Simulation summary

We ran scalar-relativistic PBE0 on an isolated pair of neutral Ca and Ag atoms (lowest electronic state found, relative to the separate atoms) (remark: not checked against measurements) and found that its E_int at R = 0.6 Å is 955.6 eV, its E_int at R = 0.7 Å is 550.4 eV, its E_int at R = 0.8 Å is 323.2 eV, its E_int at R = 0.9 Å is 198.0 eV, its E_int at R = 1 Å is 125.9 eV and its E_int at R = 1.1 Å is 82.00 eV.

We ran r2SCAN on a Ga atom (bonded to 4 O; 3.18 Å from the defect) at interstitial H (charge -1; as H on metal; nearest metals Zn at 1.7 Å, In at 1.9 Å, Zn at 2.8 Å, Zn at 2.9 Å and Zn at 3.2 Å) in a-In–Ga–Zn–O with cation ratio In:Ga:Zn = 1:3:6 (remark: not checked against measurements; a learned potential made the glass; usually not the lowest form at this charge; without the cell's charged background, about 0.2 eV higher per unit of positive charge; with the core hole its sign may differ) and found that its initial-state Ga 1s core-level shift (CLS) from the mean Ga binding energy in the defect-free film is -0.22 eV and its initial-state Ga 1s core-level shift (CLS) from the same atom's binding energy in the pristine structure is -0.10 eV.

When gaseous MoH2Cl4 (name: tetrachlorodihydridomolybdenum) is calculated with ωB97M-V//ωB97X-D3(BJ) (remark: not checked against measurements; unsure, as CCSD(T) disagrees; the neutral has a lower form), the EA (adiabatic, to the rearranged anion) is 4.36 eV.

We ran rev-vdW-DF2 on Bi_ad on free-standing ML InSe and found that its favoured charge state q for EF in the middle of the gap is 1 e.